| crystal | case | theory | remark | O-Hf bond distance [angstrom] | interatomic distance of the O-Si bond (substrate to adsorbate) [angstrom] | H···acceptor distance of the hydrogen bond accepted from O [angstrom] |
|---|---|---|---|---|---|---|
| hydroxylated monoclinic HfO2(-111), with 2.3 terminal OH and 2.3 bridging OH per nm² | surface O atom (bonded to Hf, and to Si of the adsorbate; accepting an H bond from O; level with the adsorbate-free surface's top heavy atom) beside the adsorbed product of the step O-Si(OEt)3* + H2O → O-Si(OH)(OEt)2* + EtOH (earlier: Si(OEt)4 binds at O-H and loses OEt as EtOH), coverage 0.76 per nm² | r2SCAN+rVV10 | the product may have lower forms | 2.04 | 1.64 | 1.99 |